DFT results

Within r2SCAN, tetragonal La2FeIn in P4/mmm (remark: doubtful: it relaxed to a cell whose proportions differ from the given one's by over 8%) is found to have a formation energy of -0.12 eV per atom.

tetragonal LiZn2SbSe4 in I-42m was studied in SCAN+rVV10, where its formation energy equals -0.61 eV per atom.

trigonal VMoSiC3 in P3m1 was studied in SCAN (remark: doubtful: it includes the strain energy of another functional's geometry), where its formation energy equals 0.16 eV per atom.

rhombohedral TlLi2BiCl6 in R-3 was studied in r2SCAN, where its formation energy equals -1.53 eV per atom.

Ru2AgCu4 in R3m was studied in SevenNet-0 (machine-learned potential), where its formation energy equals 0.25 eV per atom.

cubic Nb6NiPt in Pm-3 was studied in PBEsol, where its formation energy equals -0.25 eV per atom.

Within WC, V2MoZrN4 in P-6m2 (remark: doubtful: it includes the strain energy of another functional's geometry) is found to have a formation energy of -1.04 eV per atom.

Within HSE06, BiIn2FeO6 in R3 (remark: not the ground state) is found to have a formation energy of -1.43 eV per atom.

Within r2SCAN, MgHg4S4Te in I-4m2 is found to have a formation energy of -0.46 eV per atom.

Within PET-OMat-S (machine-learned potential), hexagonal La3CuGeS7 in P6_3 is found to have a formation energy of -1.57 eV per atom.

Within SCAN, monoclinic InGaB2As4 in Cm is found to have a formation energy of -0.02 eV per atom.

cubic HfGa12 in Fm-3m was studied in rSCAN (remark: doubtful: it includes the strain energy of another functional's geometry), where its formation energy equals 0.33 eV per atom.

Within r2SCAN, tetragonal BaMn2Al2 in I4/mmm is found to have a formation energy of -0.02 eV per atom.

Zr3CuAs in Cmcm was studied in PBEsol, where its formation energy equals -0.45 eV per atom.

Within mBEEF, tetragonal Co4AgPd in P4/mmm is found to have a formation energy of 0.08 eV per atom.

Within r2SCAN, trigonal RbKPb2As2 in P3m1 is found to have a formation energy of -0.48 eV per atom.

Nb2Ge3 in C2/m was studied in N12 (remark: doubtful: it includes the strain energy of another functional's geometry), where its formation energy equals -0.44 eV per atom.

Within r2SCAN, monoclinic Y4PAsSb2 in P2/m is found to have a formation energy of -1.60 eV per atom.

tetragonal Al2Ni in I4/mcm was studied in r2SCAN, where its formation energy equals -0.48 eV per atom.

Within HSE06, tetragonal CsKCuBrCl6 in P4_2/mmc is found to have a formation energy of -1.02 eV per atom.

hexagonal Y2Cu2S in P-6m2 was studied in PBEsol, where its formation energy equals -0.90 eV per atom.

Within HSE06, monoclinic NaAg2VS3Se in Cm is found to have a formation energy of -0.69 eV per atom.

Within WC, rhombohedral Pd2CuSn4 in R-3m is found to have a formation energy of -0.30 eV per atom.

Cd3ZnS2Te2 in R3m was studied in PBEsol, where its formation energy equals -0.49 eV per atom.

RbLiAg2Se2 in C2/m was studied in PET-OMat-S (machine-learned potential), where its formation energy equals -0.65 eV per atom.

Within BEEF-vdW, Ni4Au3 in I4/mmm (remark: doubtful: it relaxed to a cell whose proportions differ from the given one's by over 8%) is found to have a formation energy of 0.09 eV per atom.

tetragonal La5As4Bi in I4/mmm was studied in AM05 (remark: doubtful: it includes the strain energy of another functional's geometry), where its formation energy equals -1.38 eV per atom.

tetragonal CrGeO4 in P-42_1m was studied in PBEsol, where its formation energy equals -1.87 eV per atom.

Within SevenNet-l3i5 (machine-learned potential), tetragonal Ag2CuPbSe4 in I-4 is found to have a formation energy of -0.12 eV per atom.

Within r²SCAN+D3(BJ)+SOC, monoclinic LuTaS4 in P2/m is found to have a formation energy of -1.63 eV per atom.

Within PET-MAD-S 1.6 (machine-learned potential), rhombohedral TiNb3C3 in R3m is found to have a formation energy of -0.72 eV per atom.

rhombohedral CdBiSeS in R3m was studied in mBEEF, where its formation energy equals -0.22 eV per atom.